DFT results

r²SCAN+rVV10 gives S₂₈Ti₉Zr₅ (space group C2/m) a magnetization M of 0.00 μB/atom.